Calculated properties

amorphous ternary oxide containing gallium and zinc in a mole ratio of 1 to 1, O atom (neighbours Ga at 1.85 Å (which has 4 O), Zn at 1.93 Å (4 O), Zn at 2.09 Å (3 O), Zn at 2.13 Å (3 O); 3.22 Å from the defect) at an O vacancy (charge 0; the missing O was bonded to 1 Ga and 3 Zn; nearest metals Zn at 1.5 Å, Zn at 1.6 Å, Zn at 1.9 Å, Ga at 1.9 Å and Zn at 3.7 Å), 1 eV broadening, energy scale calibrated to ZnO's measured peak by r2SCAN with a full core hole (remark: not checked against measurements; a learned potential made the glass) → maximum cross-section σ_max of the 1st of 3 O K-edge absorption peaks 0.91 Mb, oxygen K-edge photoabsorption cross section at peak 2 of 3 1.15 Mb, absolute height of the 3rd of 3 oxygen K-edge absorption peaks 0.54 Mb
amorphous ternary oxide containing gallium and zinc in a mole ratio of 1 to 2, O atom (neighbours Ga at 1.82 Å (which has 4 O), Ga at 1.82 Å (4 O), Zn at 1.93 Å (4 O)), defect-free, quenched sample 6, 1 eV broadening, energy scale calibrated to ZnO's measured peak by r2SCAN with a full core hole (remark: not checked against measurements; a learned potential made the glass) → maximum cross-section σ_max of the 1st of 2 O K-edge absorption peaks 1.05 Mb, oxygen K-edge photoabsorption cross section at peak 2 of 2 1.08 Mb
a-InGaZnO (In:Ga:Zn = 2:1:3), O atom (of a hydroxyl; neighbours Zn at 2.07 Å (which has 5 O), In at 2.23 Å (6 O), In at 2.30 Å (6 O); H at 0.986 Å; 0.99 Å from the defect) at interstitial H (charge +1; as a hydroxyl; nearest metals In at 2.3 Å, Zn at 2.5 Å, In at 2.6 Å, Zn at 3.0 Å and In at 3.1 Å), 1 eV broadening, energy scale calibrated to ZnO's measured peak by r2SCAN with half a core hole (remark: not checked against measurements; a learned potential made the glass) → maximum cross-section σ_max of the 1st of 2 O K-edge absorption peaks 0.95 Mb, oxygen K-edge photoabsorption cross section at peak 2 of 2 1.41 Mb
amorphous ternary oxide containing indium and zinc in a mole ratio of 1 to 2, O atom (of a hydroxyl; neighbours Zn at 2.00 Å (which has 4 O), In at 2.17 Å (6 O), In at 2.24 Å (6 O); H at 1.020 Å; 1.02 Å from the defect) at interstitial H (charge +1; as a hydroxyl; nearest metals Zn at 2.3 Å, Zn at 2.4 Å, In at 2.4 Å, Zn at 2.4 Å and In at 2.8 Å), 1 eV broadening, energy scale calibrated to ZnO's measured peak by r2SCAN with a full core hole (remark: not checked against measurements; a learned potential made the glass) → maximum cross-section σ_max of the 1st of 2 O K-edge absorption peaks 0.76 Mb, oxygen K-edge photoabsorption cross section at peak 2 of 2 1.62 Mb